Computed values

Formula & Symmetry & Theory & Binding energy of the lowest zero-momentum exciton [eV] & Optical reflectivity at a wavelength of 589 nm [%] & 589 nm refractive index \\
\hline
PbGaF5 & C2/c & HSE06+BSE & 0.988 & 7.332 & 1.743 \\